Simulation summary

Fe2LiIO6 in R3, rhombohedral / SevenNet-0 (machine-learned potential) / lowest optical phonon at the zone centre (negative if imaginary) 88.51 cm⁻¹
Y5SbP4 in Immm, orthorhombic, +6.75% shear strain between [010] and [001] / SevenNet-0 (machine-learned potential) / lowest optical phonon at the zone centre (negative if imaginary) 56.47 cm⁻¹